α-gallium(III) nitride, N_Ga, charge -1, spin 1/2, about Cs symmetry, nucleus: Ga with 4 N at 1.85 to 1.97 Å, 3.65 Å from the atom with the most spin, mean of 2 alike | hybrid DFT (HSE06) (remark: the isotropic part lacks core polarization) | isotropic ⁶⁹Ga hyperfine coupling a: -9.29 MHz | axial ⁶⁹Ga hyperfine coupling b (A∥ = a + 2b): -0.36 MHz